low-density amorphous InGaZnO₄ (5.53 g/cm³), In atom (bonded to 6 O at 2.10 to 2.35 Å), melt-quench model no. 1, without defects; LAK on r2SCAN geometries (remark: such values missed their lab check, which had only other elements; a learned potential made the glass); quadrupole coupling constant C_Q of ¹¹⁵In 230 MHz
alpha-quartz SiO2 in P3221, Al on Si's site next to interstitial H, charge -1, spin 1/2, about C1 symmetry, nucleus: Al with 4 O at 1.72 to 1.73 Å, part of the defect, 2.44 Å from the atom with the most spin; DD-PBE0 on HSE06 geometries (remark: this charge is never the stable one; the isotropic part lacks core polarization); isotropic component of the aluminum-27 hyperfine interaction -6.83 MHz; axial part b of the aluminum-27 hyperfine interaction (A∥ = A_iso + 2b) 0.88 MHz